First-principles data

Crystal & Symmetry & Case & Theory & Remark & Result \\
\hline
BaPt$_2$In(10-10) & No. 194 & 12.0 Å slab & rMS-RPBEl & doubtful: it includes the strain energy of another functional's geometry & surface energy 1.12 J/m2 \\
AgCu$_4$ & No. 139 & Ni replacing Cu (NiCu) (next to 12 Cu), on 1 of 20 sublattice sites & r²SCAN+rVV10 & - & density of states within about 0.4 eV of the Fermi level 0.304 states/eV per atom \\
Zr3NbCu2 & P4/mmm & (101) surface, 9.3 Å film & r²SCAN+D3(BJ)-ATM & - & density of states within about 0.2 eV of the Fermi level 1.174 states/eV per atom \\
SrMg$_6$Zn$_4$ & No. 187 & neutral vacant Zn site (VZn) (8-fold site), 33-site supercell, all Δμ = 0 relative to the elemental phases & N12 & doubtful: it includes the strain energy of another functional's geometry & formation energy 0.94 eV \\
SnGe5Te6 & Cm & In substituting for Ge (site 4 of 5), 1 in 15 & GGA-PBEsol & - & substitution energy -0.13 eV \\
KNaZnO2 & C2/c & (001) surface, 6.7 Å film & HSE & - & electron affinity 1.65 eV \\
YCu$_{11}$Zn & No. 2 & neutral vacant Cu site (VCu) (next to 8 Cu and 2 Zn), simulation box of 26 atoms & GGA-PBEsol & - & density of states within about 0.4 eV of the Fermi level 0.382 states/eV per atom \\
K$_3$BAs$_2$(110) & No. 15 & 19.0 Å slab & HISS & - & calculated smallest direct gap 2.164 eV \\
Cd$_3$SSe$_2$(010) & No. 9 & 6.4 Å slab & Stillinger-Weber (force field) & - & surface energy 0.84 J/m2 \\
Nb$_4$VC$_2$N$_3$ & No. 38 & - & r²SCAN & - & lattice constant a 2.827 Å; lattice constant b 2.961 Å; lattice constant c 25.48 Å \\
CaLaPt$_4$In$_2$ & No. 187 & Ag replacing Pt (AgPt) (next to 3 Ca, 3 In, 1 La and 4 Pt), on 1 of 16 sublattice sites & HSE & - & density of states within about 0.4 eV of the Fermi level 0.375 states/eV per atom \\
Y$_4$CuIn(001) & No. 11 & 8.4 Å slab & GGA-PBEsol & - & surface energy 1.24 J/m2 \\